DFT results

| formula | space group | functional | total magnetic moment per atom [μ_B/atom] |
|---|---|---|---|
| AlSeI | Pmn2$_{1}$ | r²SCAN+rVV10 | 0.0 |
| Tl$_{3}$PaTe$_{4}$ | I-43m | r²SCAN+rVV10 | 0.0 |
| K$_{3}$Na$_{2}$Se$_{4}$I | R3m | r²SCAN+rVV10 | 0.0 |
| Li$_{2}$Mn$_{4}$Se$_{5}$ | I-4 | r²SCAN+rVV10 | 0.0 |
| Cu2CdCl4 | I-4 | r²SCAN+rVV10 | 0.0 |
| Mg$_{3}$WN$_{4}$ | I-42m | r2SCAN | 0.0 |
| KMnF$_{6}$ | C2/m | r²SCAN+U | 0.2 |
| Ba$_{3}$FeNb$_{2}$O$_{9}$ | P-3m1 | r²SCAN+U | 0.0 |
| Sr$_{2}$SiSe$_{4}$ | Ama2 | HSEsol | 0.0 |
| GdTe$_{2}$O$_{5}$Cl | P4/nmm | r²SCAN+rVV10 | 0.0 |
| Ca$_{2}$CrVO$_{6}$ | P2$_{1}$/c | r²SCAN+U | 0.0 |
| Ag3I2Br | P-3m1 | r²SCAN+rVV10 | 0.0 |
| MgAlVO$_{4}$ | P4$_{1}$ | r²SCAN+U | 0.0 |
| RbRhF3 | Pm-3m | r2SCAN | 0.2 |
| EuAuSi | Imm2 | r2SCAN | 2.4 |
| MnP-type RhGe | - | r2SCAN | 0.0 |